Computed values

PBEsol gives In₂ZnNb₃ [P4/mmm] a formation energy from the elements of -0.01 eV/atom.
PBEsol predicts that Hg₂Sn₂SSeTe₂ [R3m] has a formation energy from the elements of -0.22 eV/atom.
SevenNet-0 (machine-learned potential) predicts that ordered Fe₃Ga₀.₅In₀.₅ [P4/mmm] has a formation energy from the elements of -0.04 eV/atom.
HSE06 gives Al₂B₂P₃Sb [P3m1] (remark: doubtful: it includes the strain energy of another functional's geometry) a formation energy from the elements of -0.08 eV/atom.
TPSS predicts that SrTiO3 [I4/m] (remark: doubtful: it includes the strain energy of another functional's geometry) has a formation energy from the elements of -3.04 eV/atom. When SrTiO3 (Pm-3m) is measured, the formation enthalpy is -1672.4 kJ/mol, or -3.4666 eV/atom (298 K).
r2SCAN gives MnFe3PtNi [Pmm2] (remark: doubtful) a formation energy from the elements of -0.11 eV/atom.
BLYP gives AlGaAu₂Sr [I4̄m2] (remark: doubtful: it includes the strain energy of another functional's geometry) a formation energy from the elements of -0.67 eV/atom.
rMS-RPBEl predicts that PbSiC3 [R3m] (remark: doubtful: it includes the strain energy of another functional's geometry) has a formation energy from the elements of 1.16 eV/atom.
TM predicts that SnCr₂MnSe₆ [R3] (remark: doubtful: it includes the strain energy of another functional's geometry) has a formation energy from the elements of -0.46 eV/atom.
r2SCAN gives NiAg₂GeSe₄ [I4̄] (in the ferromagnetic phase) (remark: doubtful: it includes the strain energy of another functional's geometry) a formation energy from the elements of -0.21 eV/atom.
PBEsol gives InCo₂Mn [Fm3̄m] a formation energy from the elements of 0.08 eV/atom.
HSE06 predicts that Ga₂Pt₄CdMg [Cmmm] (remark: doubtful: it includes the strain energy of another functional's geometry) has a formation energy from the elements of -0.73 eV/atom.
optB88-vdW gives SnTa2Te5Se [Cm] a formation energy from the elements of -0.34 eV/atom.
r²SCAN+D3(BJ) predicts that rutile WO2 [P42/mnm] has a formation energy from the elements of -2.02 eV/atom. Experiment gives WO2 (monoclinic, P21/c) a formation enthalpy of -589.5 kJ/mol (298 K).
HSE06 predicts that BiCuTe [C2/c] has a formation energy from the elements of -0.06 eV/atom.
PBEsol predicts that Al₂LaScO₆ [P3̄m1] has a formation energy from the elements of -3.20 eV/atom.
r2SCAN gives Sc3Cu2Hg [P4/mmm] a formation energy from the elements of -0.36 eV/atom.
r2SCAN gives Pt₆TiCa [P4/mmm] a formation energy from the elements of -0.81 eV/atom.
LDA predicts that Ge5Se7 [C2/m] (remark: doubtful: it includes the strain energy of another functional's geometry) has a formation energy from the elements of -0.20 eV/atom.
LDA gives ScPd2Cd [Fm-3m] a formation energy from the elements of -0.78 eV/atom.
PBEsol+D3(BJ) predicts that Sb₃GaN₄ [P3m1] (remark: doubtful: it includes the strain energy of another functional's geometry) has a formation energy from the elements of 0.41 eV/atom.
r2SCAN gives MoWO5 [C2/c] a formation energy from the elements of -2.08 eV/atom.
PET-OMat-S (machine-learned potential) predicts that Rh₂VTa₃ [Fmm2] has a formation energy from the elements of -0.21 eV/atom.
MACE-MPA-0 (machine-learned potential) gives AuNi₂Zn₉ [P4/mmm] a formation energy from the elements of -0.14 eV/atom.
N12 gives PdBaSe₃ [P6₃/mmc] a formation energy from the elements of -0.82 eV/atom.
LDA gives Al₂Ru₃B₂ [Cmmm] (remark: doubtful: it includes the strain energy of another functional's geometry) a formation energy from the elements of -0.48 eV/atom.
PET-OMat-S (machine-learned potential) predicts that Pd₁₁Mn [Immm] (remark: not the ground state) has a formation energy from the elements of -0.09 eV/atom.
r2SCAN gives VLiSe₂ [R3m] a formation energy from the elements of -1.04 eV/atom.
revTPSS predicts that SnAuSc [P6₃/mmc] (remark: doubtful: it includes the strain energy of another functional's geometry) has a formation energy from the elements of -0.65 eV/atom.
r²SCAN+rVV10 predicts that MoHgBa₂O₆ [Fm3̄m] has a formation energy from the elements of -2.34 eV/atom.
rev-vdW-DF2 predicts that Ga2BN2Sb [P3m1] has a formation energy from the elements of -0.06 eV/atom.
r²SCAN+rVV10 predicts that InCuAu [P6̄m2] (remark: doubtful: it includes the strain energy of another functional's geometry) has a formation energy from the elements of -0.02 eV/atom.